Calculated properties

We ran HSE06 hybrid DFT on an O vacancy near the interface of orthorhombic HfO2(100) on amorphous SiO2 (1.9 Å into the amorphous SiO2 from interface 1, total charge 0, reaction: Si-Si + H2 → Si-H + H-Si) (remark: one path at one site in one model; may include a change elsewhere in the stack; the products have a lower arrangement; not checked against measurements) and found that its energy of the final state relative to the neutral site alone and H2 in the gas is 0.60 eV.